an O vacancy with added H near the interface of amorphous SiO2 on amorphous InGaZnO4, 2.2 Å into the amorphous InGaZnO4 from interface 1 by HSE06 (remark: one site in one model; the passivant doesn't stay bonded at the defect) -> net spin magnetic moment in charge state +1 0.00 Bohr magnetons, shortest bond length of the H atom, to O, charge state +1 0.972 Å, IAO-based partial atomic charge on H at total charge +1 0.37 e
Cl_Se point defect in unsupported puckered 2D SnSe by HSE06 (remark: a carrier spreads over the cell; such sites, shapes and spins missed their lab check) -> net magnetic moment from spin at q = 0 1 Bohr magnetons, Cl–Sn bond length to the nearest neighbor (q = 0) 2.58 Å, Bader charge of Cl for the defect in charge state 0 -0.72 e
near-interfacial V_O in an amorphous ZrO2/Al2O3 bilayer, both layers amorphous, d = 0.5 Å from interface 2 into a-Al2O3, first shell 2 Al / 1 Zr by HSE06 (remark: one site in one model) -> net spin magnetic moment in charge state +2 0.00 Bohr magnetons, d_min(Al-Zr) across the vacancy, q = +2 3.55 Å
defect-free freestanding graphene with one Kr atom on it, at the TS for diffusion through the layer by r2SCAN+rVV10 (remark: bonds of the sheet break open) -> net spin magnetic moment μ_s 0.00 Bohr magnetons, size of the largest atomic moment that opposes the main one (in its PAW sphere) 0.21 μB, size of the largest atomic moment (in its PAW sphere) 0.53 μB
V_O + 2 F near the a-HfO2/a-InGa3Zn2O8 interface, 2.0 Å deep in a-HfO2, measured from interface 1 by HSE06 (remark: one site in one model) -> net spin magnetic moment in charge state 0 0.00 Bohr magnetons
vacancy of P in free-standing monolayer phosphorene by HSE06 (remark: such sites, shapes and spins missed their lab check) -> net magnetic moment from spin at q = +1 0.0 Bohr magnetons, net magnetic moment from spin at q = 0 1 Bohr magnetons, net magnetic moment from spin at q = -1 0.0 Bohr magnetons
Se on W's site in free-standing monolayer 2H-WSe2 by HSE06 (remark: may be a broken-symmetry spin state; such sites, shapes and spins missed their lab check) -> net magnetic moment from spin at q = 0 0.0 Bohr magnetons
near-interfacial V_O in an amorphous Al2O3/InGa3Zn2O8 bilayer, both layers amorphous, d = 3.9 Å from interface 2 into a-InGa3Zn2O8, first shell 2 Ga / 1 Zn by HSE06 (remark: one site in one model) -> net spin magnetic moment in charge state +2 0.00 Bohr magnetons, d_min(Ga-Zn) across the vacancy, q = +2 3.15 Å
C on Si's site near the interface of nitrided SiO2 on the polar faces of 4H-SiC, 5.8 Å into the 4H-SiC from interface 1, the Si face, (0001), of 4H-SiC against nitrided SiO2, at a site bonded to 4 C by HSE06 (remark: one site in one model) -> net spin magnetic moment in charge state +1 1 Bohr magnetons, shortest bond length of the C atom, to C, charge state +1 1.504 Å, IAO-based partial atomic charge on C at total charge +1 0.19 e, peak single-atom spin from Hirshfeld population analysis, on C, in the +1 charge state 0.53 Bohr magnetons
threefold-coordinated Si atom bonded to two Si and one O, close to the interface of Hf0.5Zr0.5O2/SiO2 on Si(001), distance from interface 1 0.6 Å, within Si, upper (001) face adjoining SiO2 by HSE06 (remark: one site in one model) -> net spin magnetic moment in charge state 0 1 Bohr magnetons, shortest bond length of the Si atom, to O, charge state 0 1.659 Å, IAO-based partial atomic charge on Si at total charge 0 0.52 e, peak single-atom spin from Hirshfeld population analysis, on Si, in the 0 charge state 0.55 Bohr magnetons
Ga dangling bond (backed by three N) with Si in place of the Ga near the interface of SiO2 on the polar faces of GaN, in the GaN, 0.7 Å away from interface 1 with SiO2, gallium face (0001) by HSE06 (remark: one site in one model) -> net spin magnetic moment in charge state +2 0.00 Bohr magnetons, shortest bond length of the Si atom, to N, charge state +2 1.677 Å, IAO-based partial atomic charge on Si at total charge +2 1.51 e
Si vacancy near the interface of pseudomorphic Si0.75Ge0.25 on Si(001), 4.8 Å from the interface 1 plane, in Si0.75Ge0.25, coordinated to 4 Si by HSE06 (remark: one site in one model; the defect moves or rebonds away from this site) -> net spin magnetic moment in charge state +2 0.00 Bohr magnetons, d_min(Si–Si) across the vacancy, q = +2 2.34 Å
H-decorated N dangling bond at an Si–N–Si site close to the Si3N4-on-Si(001) interface, depth in Si = 0.1 Å, relative to interface 2 by HSE06 (remark: one site in one model) -> net spin magnetic moment in charge state 0 0.00 Bohr magnetons
oxygen vacancy with incorporated nitrogen near the interface between amorphous HfO2 and the amorphous In2O3 beneath it, 1.3 Å deep in a-In2O3, measured from interface 1 by HSE06 (remark: one site in one model) -> net spin magnetic moment in charge state +3 0.00 Bohr magnetons, shortest bond length of the N atom, to O, charge state +3 1.407 Å, IAO-based partial atomic charge on N at total charge +3 -0.12 e
one bromine atom on defect-free free-standing single-layer hexagonal BN, at the TS for diffusion through the layer by rev-vdW-DF2 on r2SCAN+rVV10 geometries (remark: bonds of the sheet break open) -> net spin magnetic moment μ_s 1 Bohr magnetons
Br_Se in free-standing monolayer 1T-PtSe2 by HSE06 (remark: such sites, shapes and spins missed their lab check) -> net magnetic moment from spin at q = +1 0.0 Bohr magnetons, Br–Pt bond length to the nearest neighbor (q = +1) 2.63 Å, Bader charge of Br for the defect in charge state +1 -0.22 e, net magnetic moment from spin at q = 0 1 Bohr magnetons, Br–Pt bond length to the nearest neighbor (q = 0) 2.58 Å, Bader charge of Br for the defect in charge state 0 -0.27 e